Simulation summary

WC gives a Mg-on-In substitution in AlGaIn2O6 (P-6m2) (with 25% magnesium) (remark: doubtful: a missing or small moment may come from starting with too little spin, or none) a net spin magnetic moment per cell of 0.000 μ_B and a maximum atom-resolved spin moment of 0.000 μ_B.
DFT-LDA gives a neutral F vacancy in LiBaF3 (lithium barium fluoride) (Pm-3m) (cell size N_atoms = 40) a net spin magnetic moment per cell of 1 μ_B and a maximum atom-resolved spin moment of 0.158 μ_B.
PW91 gives a Te-on-Br substitution in CsBr (cesium bromide) (I4/mmm) ((001)-oriented, in-plane biaxial strain of -1.5%, 1 of 16 sites doped) a net spin magnetic moment per cell of 1 μ_B and a maximum atom-resolved spin moment of 0.421 μ_B.
GGA-PBEsol gives a neutral Sn vacancy (site 2 of 2) in SnC (tin carbide) (P63mc) (cell size N_atoms = 32) (remark: doubtful) a net spin magnetic moment per cell of 0.420 μ_B and a maximum atom-resolved spin moment of 0.274 μ_B.